At the DFT-HSE06 level, (C_O + F) near the a-SiO2/a-InGaZnO4 interface (model 2) (d_int = 4.0 Å (in a-InGaZnO4, from interface #1)) (remark: one site in one model; shallow levels aren't counted; includes a wider rearrangement of the stack) shows a q(EF = E_VBM), a-InGaZnO4 of 3 e and a q at EF = E_CBM of amorphous InGaZnO4 of 1 e.
According to TASK, O vacancy with added N near the amorphous Al2O3/amorphous InGaZnO4 interface (d_int = 2.5 Å (in a-InGaZnO4, from interface #2)) (remark: one site in one model; shallow levels aren't counted; includes a wider rearrangement of the stack) has a q(EF = E_VBM), a-InGaZnO4 of 3 e and a q at EF = E_CBM of amorphous InGaZnO4 of -1 e.